compound  space group  system  functional  remark  result
SrTi4O8  R-3m  La substituting for Sr, 1 in 4  r2SCAN meta-GGA  -  mean density of states in a window of roughly ±0.4 eV centred on EF 0.554 states/eV per atom
C11b Cr2Al  -  -  DFT-LDA  -  mean density of states in a window of roughly ±0.4 eV centred on EF 0.799 states/eV per atom
Ge5S6  C2/m  -  DFT-LDA  -  mean density of states in a window of roughly ±0.4 eV centred on EF 0.348 states/eV per atom
monoclinic MgYAg6  C2/m  -  r2SCAN+SOC  -  mean density of states in a window of roughly ±0.4 eV centred on EF 0.367 states/eV per atom
cubic AgCu4Sn  F-43m  -  MS-PBEl  -  mean density of states in a window of roughly ±0.4 eV centred on EF 0.366 states/eV per atom
hexagonal Hf3Co2Ga4  P-6  Sn substituting for Ga (Sn_Ga) (9-fold site), dopant: Sn, 12.5%  r2SCAN+rVV10  -  mean density of states in a window of roughly ±0.4 eV centred on EF 0.411 states/eV per atom
tetragonal Ba2SrMg  P4mm  neutral Ba vacancy (V_Ba) (12-fold site), 32 atoms per supercell  HSE06 hybrid DFT  -  mean density of states in a window of roughly ±0.4 eV centred on EF 1.127 states/eV per atom
Co3Ni2Si10  I4/mmm  -  SOGGA  -  mean density of states in a window of roughly ±0.4 eV centred on EF 0.209 states/eV per atom
tetragonal YAu4Sn  P4/mmm  neutral Y vacancy (V_Y), 24 atoms per supercell  rMS-RPBEl  -  mean density of states in a window of roughly ±0.4 eV centred on EF 0.363 states/eV per atom
BaSrMn2O5  P4/mmm  Ti substituting for Mn, 1 in 8  N12  not the ground state  mean density of states in a window of roughly ±0.4 eV centred on EF 0.278 states/eV per atom; spin polarization near the Fermi level 14.37 %; M_tot per cell 27.48 Bohr magnetons; largest on-site spin moment 3.540 Bohr magnetons
inverse Heusler Fe2NiGa  -  neutral antisite Ga on the Ni sublattice (Ga_Ni), 32 atoms per supercell  GGA-PBEsol  -  mean density of states in a window of roughly ±0.4 eV centred on EF 0.683 states/eV per atom; spin polarization near the Fermi level -25.75 %; M_tot per cell 37.36 Bohr magnetons; largest on-site spin moment 2.624 Bohr magnetons
tetragonal Ru2Ni3PtAl6  P4/mmm  -  r2SCAN meta-GGA  -  mean density of states in a window of roughly ±0.4 eV centred on EF 0.361 states/eV per atom
CdO  Fm-3m  Ga substituting for Cd, 1 in 16  r2SCAN meta-GGA  -  mean density of states in a window of roughly ±0.4 eV centred on EF 0.037 states/eV per atom
NiAs-type TiSe  -  Cr substituting for Ti (Cr_Ti), substituted fraction x = 1/18  GGA-PBEsol  -  mean density of states in a window of roughly ±0.4 eV centred on EF 0.662 states/eV per atom; spin polarization near the Fermi level 4.68 %; M_tot per cell 1.879 Bohr magnetons; largest on-site spin moment 2.728 Bohr magnetons
tetragonal Pt3Cu2  P4/m  -  AM05  -  mean density of states in a window of roughly ±0.4 eV centred on EF 0.955 states/eV per atom
Sc4CoAl3  P4/mmm  Ru substituting for Co, 1 in 4  optPBE-vdW  -  mean density of states in a window of roughly ±0.4 eV centred on EF 0.510 states/eV per atom; spin polarization near the Fermi level 8.30 %; M_tot per cell 1.904 Bohr magnetons; largest on-site spin moment 0.882 Bohr magnetons
orthorhombic TiNbMo6  Amm2  neutral antisite Ti on the Mo sublattice (Ti_Mo) (site 1 of 4), 32 atoms per supercell  HSE06 hybrid DFT  -  mean density of states in a window of roughly ±0.4 eV centred on EF 0.615 states/eV per atom
monoclinic Rh6PtGa  C2/m  neutral antisite Pt on the Ga sublattice (Pt_Ga), 32 atoms per supercell  HISS  -  mean density of states in a window of roughly ±0.4 eV centred on EF 0.734 states/eV per atom
monoclinic Zr2TiC2  C2/m  -  GGA-PBEsol  -  mean density of states in a window of roughly ±0.4 eV centred on EF 0.511 states/eV per atom
tetragonal Cu8O7  I-4m2  -  r2SCAN meta-GGA  -  mean density of states in a window of roughly ±0.4 eV centred on EF 0.265 states/eV per atom; spin polarization near the Fermi level -41.88 %; largest on-site spin moment 0.625 Bohr magnetons
1T-NbSe2  -  Pb substituting for Nb (Pb_Nb), dopant: Pb, 11.1%  r2SCAN+rVV10  doubtful: a reported test of magnetic order or of stability may not show what is said of it  mean density of states in a window of roughly ±0.4 eV centred on EF 0.387 states/eV per atom
SrYIr4  F-43m  Lu substituting for Y, 1 in 4  GGA-PBEsol  -  mean density of states in a window of roughly ±0.4 eV centred on EF 0.778 states/eV per atom
trigonal Y3CuAl3Ge2  P31m  -  vdW-DF-cx  -  mean density of states in a window of roughly ±0.4 eV centred on EF 0.418 states/eV per atom
tetragonal IrNi2  I4/mmm  Pt substituting for Ir (Pt_Ir), dopant: Pt, 5.88%  optB86b-vdW  -  mean density of states in a window of roughly ±0.4 eV centred on EF 1.690 states/eV per atom